gaseous cyclo[C(CCH)CHCHCHCHCH], 10 Pa in 100 Pa of N2 by unimolecular rate theory on ωB97M(2)//PBE0-D3(BJ) (remark: the same calculation in ωB97M-V missed its lab check on main-group rates; faster routes may be missing) → log10 of an upper bound on the summed rates of all one-step unimolecular decomposition channels in s⁻¹ at 100 °C -49.3, log10 of an upper bound on the summed rates of all one-step unimolecular decomposition channels in s⁻¹ at 200 °C -35.2, log10 of an upper bound on the summed rates of all one-step unimolecular decomposition channels in s⁻¹ at 300 °C -26.0, log10 of an upper bound on the summed rates of all one-step unimolecular decomposition channels in s⁻¹ at 400 °C -19.5
a free-standing (001) film of 4 cation layers cut from brookite (Pbca) TiO2, indexed on a 9.2 × 5.4 × 5.1 Å cell, bare by r²SCAN+rVV10 (remark: not checked against measurements; the k-mesh can miss a band edge) → bulk-referenced electron affinity (average of the two surfaces) 4.71 eV